{"compound": "TeO3", "space_group": "Pnma", "system": "at 600 K", "method": "r2SCAN meta-GGA", "phonon thermal conductivity (κph) [W/(m·K)]": 19, "κ_lat without phonon-isotope scattering [W/(m·K)]": 19, "lattice contribution to the thermal conductivity with 100 nm grains [W/(m·K)]": 13, "phonon thermal diffusivity [mm²/s]": 5.8, "constant-volume heat capacity [MJ/(m³ K)]": 3.18, "heat-capacity-weighted anharmonic phonon linewidth as a percentage of frequency": 1.8}
{"compound": "manganese tin sulfide (Mn₂SnS₆)", "space_group": "C2/m", "system": "at a temperature of 300 K", "method": "r²SCAN+rVV10", "phonon thermal conductivity (κph) [W/(m·K)]": 14, "κ_lat without phonon-isotope scattering [W/(m·K)]": 14, "lattice contribution to the thermal conductivity with 100 nm grains [W/(m·K)]": 7.8, "phonon thermal diffusivity [mm²/s]": 7.6, "constant-volume heat capacity [MJ/(m³ K)]": 1.85, "heat-capacity-weighted anharmonic phonon linewidth as a percentage of frequency": 0.83}